formula & space group & method & band gap shift due to zero-point motion, with phonons from r2SCAN [meV] & band gap renormalization at 300 K relative to the static lattice (r2SCAN phonons) [meV] & band gap temperature coefficient near 300 K (r2SCAN phonons) [meV/K] \\
\hline
Na$_{2}$CuP (sodium copper phosphide) & Cmcm & r2SCAN's harmonic phonons, and in part a learned potential's expansion of a structure that it relaxed and DFT didn't & -48 & -71 & -0.123 \\
bromellite (beryllium oxide) & - & r2SCAN's harmonic phonons, and in part a learned potential's expansion of a structure that it relaxed and DFT didn't & -934 & -1001 & -0.581 \\
NaCl-type calcium selenide & - & r2SCAN's harmonic phonons, and in part a learned potential's expansion of a structure that it relaxed and DFT didn't & -90 & -119 & -0.198 \\